First-principles data

| formula | space group | case | functional | remark | result |
|---|---|---|---|---|---|
| indium monophosphide | F4̄3m | under uniaxial tension along [210], all other stress components relaxed | r²SCAN | - | lateral strain normal to both the tensile axis and [001] at 1% elongation -0.2 %; lateral strain normal to both the tensile axis and [001] at 2.5% elongation -0.4 %; lateral strain normal to both the tensile axis and [001] at 5% elongation -0.7 %; lateral strain normal to both the tensile axis and [001] at 7.5% elongation -0.9 %; lateral strain normal to both the tensile axis and [001] at 10% elongation -0.9 %; lateral strain normal to both the tensile axis and [001] at 12.5% elongation -0.8 % |
| bare silicon (001) wafer surface, 2×1 reconstructed | - | reaction GeH3Cl(g) → GeH3* + Cl* (dissociative adsorption; the two halves go to facing atoms of two dimer rows) at whichever two nearby dimer atoms give the lowest path (bare Si and bare Si), periodic surface cell, 2.36 nm² | transition-state theory on r2SCAN+rVV10 | this method missed its lab check on barriers; a state with two lone dangling bonds may have a lower, spin-polarized form; the saddle may be that of another motion | log10(rate/s⁻¹) per free site from the gas at 1 Torr, 800 °C 4.3; log10(rate/s⁻¹) per free site from the gas at 1 Torr, 1000 °C 4.0; log10 of the rate constant in s⁻¹ from the adsorbed state at 400 °C 11.9; log10 of the rate constant in s⁻¹ from the adsorbed state at 600 °C 12.0; log10 of the rate constant in s⁻¹ from the adsorbed state at 800 °C 12.0; log10 of the rate constant in s⁻¹ from the adsorbed state at 1000 °C 12.0 |